Computed values

SrAuIn2Ge [I4mm] / r²SCAN+SOC / enthalpy of formation: -0.57 eV/atom
CdPbSSe [No. 186] / r2SCAN meta-GGA / volume: 32.1 A^3/atom
ordered In<sub>0.75</sub>Ga<sub>0.25</sub>Te [No. 160] / HSE06+D3(BJ) / C<sub>13</sub>: 14.68 GPa / C<sub>33</sub>: 42.08 GPa / C<sub>44</sub>: 14.45 GPa / VRH Poisson's ratio: 0.249
GeSi3 [P2/m], -0.5% biaxial strain in the (010) plane / optB88-vdW / calculated lowest direct band-gap energy E<sub>dir</sub>: 0.598 eV
Cl<sub>4</sub>F<sub>2</sub>GeRb<sub>2</sub> [No. 139] / DFT-LDA / min. optical phonon freq. at Γ (imag. as negative): -58.34 cm⁻¹
NaTaSe2 [P-6m2] / WC / calculated lowest direct band-gap energy E<sub>dir</sub>: 1.220 eV
C<sub>6</sub>Ge<sub>5</sub>W [No. 21], under 3 GPa pressure / r2SCAN meta-GGA / min. optical phonon freq. at Γ (imag. as negative): 141.2 cm⁻¹
AlHf<sub>2</sub> [No. 140] / HSE06 hybrid DFT / calculated energy band gap: 0.00 eV